Calculated properties

ScVO2(SeO3)2 (P21/c, No. 14), interstitial scandium (Sc_i), in the growth that favours it most by r2SCAN with HSE06 band edges (remark: further charges may be stable) => formation energy E_f of the defect with charge +3 for a Fermi level at the top of the valence band -2.24 eV, formation energy E_f of the defect with charge +2 for a Fermi level at the top of the valence band -0.09 eV, formation energy E_f of the defect with charge +1 for a Fermi level at the top of the valence band 1.79 eV, formation energy E_f of the defect with charge 0 for a Fermi level at the top of the valence band 4.16 eV
AgGeSiP3 (Cm, No. 8), antisite silicon on the germanium sublattice (SiGe), in the growth that favours it most by r2SCAN with HSE06 band edges (remark: Its formation energy is below zero at every Fermi level, so either the crystal takes up this defect in bulk, or a competing phase that would limit it isn't listed) => formation energy E_f of the defect with charge 0 for a Fermi level at the top of the valence band -0.13 eV, formation energy E_f of the defect with charge -2 for a Fermi level at the top of the valence band 1.24 eV